Task: estimate the Boltzmann equation in r2SCAN+U, with Ga's mass set to 52 result for 3R-CuGaO2 (temperature: 300, grain: 20, mass of: Ga, mass: 52.0).
Answer: average lattice thermal conductivity for a grain size of 20 nm at 300 K (BTE, r2SCAN+U, atomic mass of one element changed) 9.35 W m-1 K-1